formula  symmetry  case  functional  result
Au2AsSe  #166  on the lattice of Au2SbSe  DFT-HSE06  mean density of states in a window of roughly ±0.2 eV centred on EF 0.405 states/eV per atom; mean Fermi velocity ⟨vF⟩ 7.854 10⁵ m/s
Co2NbSi  #225  -  rSCAN  average volume per atom 12.6 Å3/atom
TlHgCsCl6  #149  +2% uniaxial strain along [11-20]  DFT-HSE06  CBM effective mass 0.85 m_0
C2H4N2S2  P21/c  at 4 GPa  r2SCAN+D3(BJ)  frequency of the lowest Γ-point optical mode (negative values denote imaginary frequencies) 90.36 1/cm